Calculated properties

compound & system & method & remark & result \\
\hline
transition state of the gas-phase ligand exchange MoH2(EtCp)2 + Al(CH3)3 → MoH(EtCp)2(CH3) + AlH(CH3)2 & on the singlet potential energy surface & ωB97X-D3(BJ) & - & breaking Mo–H bond length 2.59 Å; Mayer bond order of the scissile molybdenum–hydrogen bond 0.22; breaking Al–C bond length 2.06 Å; Mayer bond order of the scissile aluminum–carbon bond 0.80; interatomic distance R(Mo-C) of the incipient bond 2.95 Å; Mo–C Mayer bond order (forming bond) 0.24 \\
Ir(111), with a quarter layer of O in fcc hollows (2×2) & O atom (bonded to C; O-C 1.14 Å; one of 4 alike) of intact adsorbed dicobalt hexacarbonyl tert-butylacetylene, coverage 0.98 per nm² & r2SCAN on r2SCAN+rVV10 geometries & at best metastable, as a reacted form is lower & ground-state partial charge on O from Bader analysis -1.13 e; initial-state ΔBE(O 1s) range across like atoms (max − min) 0.06 eV \\
Co(EtCp)2 adsorbed on Si-terminated CoSi2(111) precovered with 2.7 N(CH3)2 per nm² & 1.49 nm² of surface per periodic cell & r2SCAN+rVV10//rev-vdW-DF2 & the same calculation in rev-vdW-DF2 missed its lab check on clean surfaces & E_ads (negative if bound) -1.47 eV \\
amorphous Ga-Zn oxide (Ga:Zn = 5:1) & O atom (bonded to 3 Ga; 2.66 Å from the defect) at an O vacancy (charge 0; the missing O was bonded to 3 Ga; nearest metals Ga at 1.3 Å, Ga at 1.4 Å, Ga at 3.0 Å, Ga at 3.2 Å and Ga at 3.5 Å) & r²SCAN & not checked against measurements; a learned potential made the glass; includes a lasting rearrangement of the glass; with the core hole its sign may differ & initial-state chemical shift of the O 1s binding energy from its mean in the defect-free film 0.95 eV; change in the atom's initial-state O 1s binding energy on introducing the defect -0.29 eV \\
H–Si(100)(2×1) with one Si–H bond per dimer atom & band of the bend of SiH bonded to three Si (mixed with the symmetric Si-C stretch of CH3 bonded to Si; 2 modes per cell) at the reacting site after the step Si-H* + SiMe3Cl → Si-SiMe3* + HCl, cell covering 1.2 square nanometres & GGA-PBEsol & not checked against measurements; the product may have lower forms & infrared intensity per cell for polarization perpendicular to the surface 4.6 km/mol \\
the aqueous oxidation of the Ge-Si bond of GeH(OH)2-SiH3 (a cluster model of SiGe) by H2O2 with HCl & 3 further explicit waters, etchant at 1 mol/L, its parts already together, multistep oxidation & ωB97M-V/SMD//B3LYP-D4 & this method missed its lab check; ωB97M-V's barriers for Ge and SiGe are far above those from measured etch rates & gas-phase electronic contribution to the activation free energy at 25 °C 89.9 kJ/mol; implicit solvation contribution to the free energy barrier at 25 °C -27.3 kJ/mol; zero-point energy contribution to the Gibbs free energy of activation at 25 °C -6.0 kJ/mol; ΔH_therm contribution to ΔG‡(25 °C) -1.2 kJ/mol; −TΔS‡ at 25 °C 3.4 kJ/mol \\
gaseous AlMe3(SMe2) & name: (dimethyl sulfide)trimethylaluminium & G0W0@ωB97X-D3(BJ)//ωB97X-D3(BJ) & not checked against measurements & electron binding energy of occupied level 8, numbered downward from the highest with degenerate levels taken together 15.6 eV; electron binding energy of occupied level 9, numbered downward from the highest with degenerate levels taken together 16.2 eV; electron binding energy of occupied level 10, numbered downward from the highest with degenerate levels taken together 20.6 eV; electron binding energy of occupied level 11, numbered downward from the highest with degenerate levels taken together 21.1 eV; electron binding energy of occupied level 12, numbered downward from the highest with degenerate levels taken together 23.7 eV; electron binding energy of occupied level 13, numbered downward from the highest with degenerate levels taken together 26.0 eV \\
sphalerite-type cadmium telluride & Ta_Cd defect, spin magnetic moments of 1 and 2 μB in charge states +2 and +1, respectively & HSE06 & - & configuration coordinate displacement ΔQ for the +2/+1 transition 3.02 amu^½ Å; maximum ionic displacement between the +2 and +1 charge states 0.08 Å \\